DFT results

crystal; space group; functional; result
HoFe2Si2; I4/mmm, tetragonal; r²SCAN; "real relative permittivity (n² − k²) at 633 nm 1.8; imaginary part of the dielectric constant at a wavelength of 633 nm 15"
SrAg8Zn4; I4/mmm, tetragonal; r²SCAN; theoretical VBM–CBM gap 0.00 eV
MoPt5; Cmmm, orthorhombic; r²SCAN; "⟨V_Bader⟩(Mo) 12.0 Å³; ⟨V_Bader⟩(Pt) 15.9 Å³"
PbBeSi2O6; C2/c; r²SCAN; "NN Si–O separation 1.61 angstrom; NN Be–O separation 1.62 angstrom; NN Pb–O separation 2.34 angstrom"